DFT results

Formula  Symmetry  System  Method  Remark  Surface formation energy [J/m^2]  lab value
intermetallic Li2AgSn2(001) surface  I4_1/amd, no. 141  14.9 Å thick layer  DFT-PBEsol  -  1.1  -
RhPt  R-3m  (11-20) surface, 8.3 Å film  DFT-PBE  -  2.1  -
intermetallic Ta2W(100) surface  Fmmm, no. 69  9.7 Å thick layer  vdW-DF-cx  doubtful: it includes the strain energy of another functional's geometry  3.6  -
intermetallic ZrCoBi(110) surface  F-43m, no. 216  10.9 Å thick layer  DFT-PBE  doubtful: it includes the strain energy of another functional's geometry  1.4  -
intermetallic CoAl6(100) surface  C2/m, no. 12  4.3 Å thick layer  DFT-PBEsol  doubtful: it includes the strain energy of another functional's geometry  1.4  -
NbS2 (niobium sulfide)  I4_1/amd, no. 141  (001)-oriented surface, 7.2 Å thick layer  RPBE  doubtful: it includes the strain energy of another functional's geometry  0.2  -
mohite (Cu2SnS3)  -  (010)-oriented surface, 17.1 Å thick layer  SCAN  doubtful: it includes the strain energy of another functional's geometry  0.5  -
intermetallic Ni2Cu5(100) surface  C2/m, no. 12  7.9 Å thick layer  AM05  doubtful: it includes the strain energy of another functional's geometry  2.5  -
ordered Zr0.5Ti0.5Si(010) surface  Pmc2_1, no. 26  10.3 Å thick layer  DFT (LDA)  doubtful: it includes the strain energy of another functional's geometry  2.6  -
MgSiN2  P3m1  (11-20) surface, 9.3 Å film  DFT-PBE  -  0.8  -
PtPdGeSi(010) surface  Pmc2_1, no. 26  12.2 Å thick layer  DFT-PBEsol  -  1.8  -
HfO2  P42/nmc  (100) surface, 14.1 Å film  SevenNet-l3i5 (machine-learned potential)  -  0.9  -
CdSnSb2 (cadmium tin antimonide)  P3m1, no. 156  (11-20)-oriented surface, 4.6 Å thick layer  optB88-vdW  -  0.3  -
TaNbN2  P-6m2  (11-20) surface, 5.9 Å film  DFT-PBEsol  -  2.9  -
ferrite (Fe)  -  (111)-oriented surface, 9.8 Å thick layer  MACE-MPA-0 (machine-learned potential)  -  2.7  Fe (δ, Im-3m): mean surface energy = 2.08 J/m² (polycrystal)
B20 CoSi(001) surface  -  11.0 Å thick layer  DFT-PBEsol  -  2.3  -